Calculated properties

1. dangling bond on a silicon atom with two Si and one O nearest neighbors, in the vicinity of the HfSiO4/Si(001) interface, 0.6 Å into the Si from interface 2, the lower (001) face of Si against HfSiO4, total charge 0, reaction: Si• + HCl → Si-Cl + H: RPBE (remark: one path at one site in one model; the released atom ends up bonded, not free; an end point may not be fully relaxed; not checked against measurements) initial-state energy, EIS, with the lone neutral dangling bond and HCl in the gas phase as the energy zero 1.44 eV